Q: What does PET-MAD-S 1.6 (machine-learned potential) give for CuAl(11-20) surface (R-3m) (6.9 Å film)?
A: The surface energy is 1.39 J/m2.

Q: What does WC give for a (001) slab of karrooite (MgTi2O5) (5.1 Å film)?
A: The calculated smallest direct gap is 2.959 eV.
When bulk MgTi2O5 (pseudobrookite, Cmcm) is measured, the band gap is 3.4 eV.

Q: What does DFT-PBEsol give for NiZnAl4 (I422)?
A: The density of states within about 0.2 eV of the Fermi level is 0.356 states/eV per atom.

Q: What does DFT-PBE give for Y3Lu2AlO9 (P31m) (remark: doubtful: the cell and its end members may not have kept one structure)?
A: The energy of mixing from YLuO3 and YAlO3 in the P3m1 structure is -62.76 meV/atom.

Q: What does DFT-r2SCAN give for the Al_Cd defect in CdCr2S4 (I4_1/amd) (1 in 4)?
A: The lattice constant a is 7.232 Å, the lattice constant c is 10.23 Å, the mean distance from the doped site to its 4 nearest neighbours is 2.297 Å and the change in volume per atom is -1.639 %.

Task: estimate the DFT (LDA) result for B substituting for C in Zr2CS MAX phase (P63/mmc) (1 in 8) (remark: doubtful: it includes the strain energy of another functional's geometry).
Answer: substitution energy 0.66 eV

Task: estimate the DFT-PBE result for PtNi2 (P2_1/m).
Answer: lattice constant a 4.470 Å, lattice constant b 2.672 Å, lattice constant c 6.368 Å, density 13.64 g/cm³, mean distance to the nearest neighbour 2.542 Å and β of the conventional cell 90.29 °

Q: What does DFT-PBE give for CaAl2Si2-type BaCd2As2(10-11) surface (3.5 Å film)?
A: The surface energy is 0.39 J/m2.

Task: estimate the DFT-r2SCAN result for the Vac_O^0 defect (next to 1 Hf, 1 Ta and 2 Zr) in HfZrTa2O8 (Pm) (24-atom cell).
Answer: mean outward shift of the defect site's first shell of neighbours -0.080 Å and largest shift of a host atom 0.192 Å

Q: What does rev-vdW-DF2 give for HfPtSe4 (P-3m1)?
A: The density of states within about 0.4 eV of the Fermi level is 0.146 states/eV per atom.

Task: estimate the PBE+D3 result for GeSi3O8 (C2/m).
Answer: calculated widest gap near the Fermi level 3.910 eV and calculated gap between filled and empty levels 3.910 eV

Task: estimate the DFT-PBE result for Ga5P2As3(11-20) surface (R3m) (4.0 Å film).
Answer: ionization energy 5.37 eV

Q: What does DFT-PBE give for an ultrathin sheet of MoTe4Br (P-1) (2 layers)?
A: The ionization energy is 4.93 eV.

Task: estimate the MACE-MPA-0 (machine-learned potential) result for GeSc2Te4(100) surface (I-4m2) (8.7 Å film).
Answer: surface energy 0.21 J/m2

Task: estimate the DFT-PBE result for BaSrTi2O6 (P4/mmm) (remark: doubtful: it includes the strain energy of another functional's geometry).
Answer: energy of formation -3.08 eV/atom

Q: What does HSE06@PBE give for Mg4GeSiO8 (P3m1)?
A: The calculated widest gap near the Fermi level is 5.834 eV and the calculated gap between filled and empty levels is 5.834 eV.